Simulation summary

## ScAuGe (space group P63mc), (11-20) surface, 4.4 Å film
DFT-PBEsol results
density of states N(E) averaged over approximately E_F ± 0.2 eV: 0.440 states/eV per atom

## In2Al3As4Sb (space group Cm, #8), substitutional Te impurity at the As site (Te_As) (site 4 of 4), 1 of 12 replaced
r2SCAN+rVV10 results
remark: doubtful: it includes the strain energy of another functional's geometry
substitutional energy: 1.06 eV

## Hf2Ta3Nb3C8 (space group Cm)
DFT-r2SCAN results
a-axis lattice constant: 20.91 Å
lattice constant b: 3.191 Å
c: 5.522 Å
β angle of the conventional unit cell: 95.08 deg

## ordered Ta0.5Nb0.5N(110) slab (space group Cmc21, #36), 4.1 Å thick film
r2SCAN+SOC results
remark: doubtful: it includes the strain energy of another functional's geometry
specific surface energy: 2.93 J/m2

## Zr2AlN MAX phase, neutral Al-site vacancy (V_Al), 32-atom supercell
DFT-PBE results
avg. 1NN radial relaxation around the defect (+ outward, − inward): -0.015 Å
largest atomic shift in the host crystal: 0.074 Å

## PtCoOSe (space group R3m), (11-20) surface, 7.9 Å film
DFT-PBE results
work function φ: 4.94 eV

## BaSr3Cu2O6 (space group C2, #5)
DFT-PBEsol results
density of states N(E) averaged over approximately E_F ± 0.4 eV: 0.134 states/eV per atom

## RuIrO4(010) slab (space group Cmmm, #65), 9.5 Å thick film
DFT-PBEsol results
work function φ: 5.81 eV

## GaAlNP(11-20) slab (space group P3m1, #156), 6.9 Å thick film
DFT (LDA) results
specific surface energy: 0.64 J/m2

## InGaAlAs3 (space group Cm, #8), neutral In on the Al site (In_Al) (site 2 of 2), 36-atom simulation cell, with respect to the elemental phases
BLYP results
remark: doubtful: it includes the strain energy of another functional's geometry
defect formation enthalpy ΔH_f: 1.65 eV

## Zr2SSe2Te (space group P3m1, #156), substitutional I impurity at the Te site (I_Te) (site 2 of 2), 1 of 8 replaced
PBE+D3(BJ) results
density of states N(E) averaged over approximately E_F ± 0.4 eV: 0.445 states/eV per atom

## K2PtC2 (space group P-3m1), (11-20) surface, 10.4 Å film
HSE06@PBE results
calculated lowest direct band-gap energy E_dir: 1.450 eV

## PbGePBr (space group Pmn21, #31), sheet, N = 2 layers
DFT (LDA) results
ionization potential (IP): 5.47 eV

## TaNi3(100) slab (space group Pmmn, #59), 4.3 Å thick film
DFT (LDA) results
work function φ: 4.98 eV

## ordered In0.5Ga0.5As(11-20) slab (space group P3m1, #156), 4.1 Å thick film
DFT (LDA) results
EA: 3.96 eV

## Ga4Al2As5Sb (space group Pm, #6), substitutional Te impurity at the Sb site (Te_Sb), 1 of 4 replaced
DFT-r2SCAN results
calculated widest DOS gap near the Fermi level E_F: 0.736 eV
calculated E_LUMO − E_HOMO: 0.000 eV

## ordered Mg0.5Hg0.5Br2, sheet
PBEsol+D3(BJ) results
EA: 4.43 eV

## NbP (niobium phosphide) (space group I41md, #109), (110) face, 4.7 Å thick film
DFT (LDA) results
remark: doubtful: it includes the strain energy of another functional's geometry
specific surface energy: 2.42 J/m2

## Ni3Al4 (space group P-1), neutral Ni vacancy (8-fold site), 35-atom cell
DFT-PBE results
density of states N(E) averaged over approximately E_F ± 0.4 eV: 0.496 states/eV per atom

## Ta3Pb3Se4S2 (space group P321, #150)
DFT (LDA) results
TaPbSe2–TaPbS2 mixing energy (P-6m2 endmembers as reference): 0.197 meV atom⁻¹

## NaYAsBr(11-20) slab (space group R3m, #160), 12.4 Å thick film
PET-OMat-S (machine-learned potential) results
specific surface energy: 0.59 J/m2

## Ag2Ga2Se3S (space group C2, #5)
DFT-PBEsol results
V/N: 23.5 Å³ per atom

## TiNi2Al (space group Fm-3m, #225), neutral Al on the Ni site (Al_Ni), 32-atom supercell
DFT-PBEsol results
avg. 1NN radial relaxation around the defect (+ outward, − inward): 0.081 Å
largest atomic shift in the host crystal: 0.083 Å

## ordered Sn0.25Si0.25Ge0.5 (space group C2/m, #12)
DFT-PBE results
V/N: 25.7 Å³ per atom

## Mg2Zn3S5 (space group Cm)
PBE+D3 results
calculated widest DOS gap near the Fermi level E_F: 2.304 eV
calculated E_LUMO − E_HOMO: 2.304 eV

## Nb2VTiN4 (space group P-3m1), neutral V vacancy, 32-atom cell, from the pure elements
DFT-PBE results
remark: doubtful: it includes the strain energy of another functional's geometry
defect formation enthalpy ΔH_f: 2.44 eV

## ordered W0.5Mo0.5Se2 (space group Pmmn, #59), sheet, N = 2 layers
HSE06@PBE results
EA: 3.47 eV

## hcp Tb (space group P63/mmc), (0001) surface, 5.8 Å film
DFT-PBEsol results
remark: not the ground state; doubtful: the run may have ended in a false, metastable or unconverged electronic or spin state
magnetic moment: 6.94 μB/atom

## ZnGeN2 (zinc germanium nitride) (space group R3m, #160), neutral Zn-site vacancy (V_Zn), 28-atom supercell, -0.8% in-plane biaxial strain, (0001)-oriented in the ordered crystal's frame, pure-element reservoirs
DFT-PBEsol results
defect formation enthalpy ΔH_f: 4.02 eV

## Ni3Ag (space group Pm-3m, #221)
DFT-PBEsol results
formation enthalpy: 0.22 eV/atom

## Mg3Cd2BeZn2S8 (space group Cmm2, #35)
DFT-PBE results
electron effective mass m*: 0.22 m0

## In2AlAs2Sb (space group Imm2, #44), neutral Sb-site vacancy (V_Sb), 30-atom supercell
DFT-PBE results
remark: doubtful: the moment doesn't fit the electron count, so bands are partly filled on this k-mesh
net spin magnetization integrated over the cell: 0.580 μ_B
maximum site-projected spin moment: 0.028 μ_B